Task: estimate the r²SCAN result for triclinic Ca₂AgZnF₈ in P1̄.
Answer: shear modulus μ 31.2 GPa, Young's modulus E 81.2 GPa, Poisson's ratio σ 0.30, theoretical density 4.29 g/cm3, bulk modulus 66.1 GPa and A_U 1.2